monoclinic Hf<sub>2</sub>ZrMoSe<sub>8</sub> (C2/m, no. 12) was studied in BEEF-vdW, where its computed band gap equals 0.0 eV.
Within HSE06 hybrid DFT, Zr5Ru4In (P4/mmm) (-1.2% uniaxial strain along [100]) is found to have a computed band gap of 0.0 eV.
tetragonal Sr<sub>2</sub>CaRuO<sub>6</sub> (I4/m, no. 87) (-1.6% biaxial strain in the (001) plane) was studied in PBEsol+DMFT, where its computed band gap equals 0.0 eV.
hexagonal Ba<sub>2</sub>AuZn<sub>2</sub>Sb<sub>3</sub> (P6<sub>3</sub>/mmc, no. 194) (at 0.5 GPa) was studied in HSE06 hybrid DFT, where its computed band gap equals 0.0 eV.